Simulation summary

Q: What does r²SCAN+rVV10 give for a freestanding (101)-oriented Hf₀.₅Zr₀.₅O₂ thin film 5 cation layers thick, cut from the ferroelectric orthorhombic Pca2_1 phase (polarization along the c axis, alternating Hf/Zr layers, bare surfaces) (remark: not checked against measurements)?
A: The relative energy of the parent bulk polymorph, referenced to bulk monoclinic P21/c is 38.7 meV per cation.

Q: What does r²SCAN+rVV10 give for a c-HfO₂ (110) slab in vacuum (Fm-3m, 5 cation layers) (both faces clean, not allowed to lower its symmetry) (remark: not checked against measurements)?
A: The relative energy of the parent bulk polymorph, referenced to bulk monoclinic P21/c is 203.1 meV per cation.

Task: estimate the HSE06 on r²SCAN+rVV10 geometries result for a free-standing (111) film of 3 cation layers cut from cubic P-43m ZrO2 (bare, held to its symmetry) (remark: not checked against measurements).
Answer: relative energy of the parent bulk polymorph, referenced to bulk monoclinic P21/c 124.0 meV per cation